When Sn7TeI12 (R-3, No. 148) is calculated with r2SCAN+rVV10, the ΔE_f is -0.48 eV per atom.
When FeCuSn (P4/nmm) is calculated with r2SCAN, the ΔE_f is 0.10 eV per atom.
When Hf15RuGe16 (Cm, No. 8) is calculated with PBEsol, the ΔE_f is -0.65 eV per atom.
We ran r2SCAN on LaSF (P4/nmm) and found that its ΔE_f is -3.46 eV per atom.
We ran r2SCAN on MnCo2Ga3 (P-3m1, No. 164) and found that its ΔE_f is -0.14 eV per atom.
When HfTi2O (Cmmm, No. 65) is calculated with r2SCAN, the ΔE_f is -1.55 eV per atom.
When chalcopyrite AgAlSe2 (I-42d) is calculated with r2SCAN, the ΔE_f is -0.74 eV per atom.
When LuNi4As (Cmmm, No. 65) is calculated with r2SCAN, the ΔE_f is -0.49 eV per atom.
We ran r2SCAN on Ti3WRh2 (P-3m1, No. 164) and found that its ΔE_f is -0.61 eV per atom.
When Zr3CuGa3 (C2/m) is calculated with r2SCAN, the ΔE_f is -0.62 eV per atom.
When 2H-cadmium diiodide is calculated with r2SCAN+rVV10, the ΔE_f is -0.71 eV per atom. Measurements on CdI2 (P-3m1) find a formation enthalpy of -203 kJ/mol, or -0.701 eV/atom (CdI2 type).
We ran r2SCAN on Zn2SnSiN4 (Pc, No. 7) and found that its ΔE_f is -0.52 eV per atom.
We ran r2SCAN on Hf12Sn3IrO32 (C2, No. 5) and found that its ΔE_f is -3.20 eV per atom.
When Ni2V2O7 (nickel(II) pyrovanadate) (C2/m, No. 12) is calculated with r2SCAN+U, the ΔE_f is -1.94 eV per atom.
When Hf2VTe2 (I4/mmm, No. 139) (nonmagnetic calculation) is calculated with r2SCAN+rVV10, the ΔE_f is -0.58 eV per atom.
We ran r2SCAN+rVV10 on Ba5OS4 (I4, No. 79) and found that its ΔE_f is -2.46 eV per atom.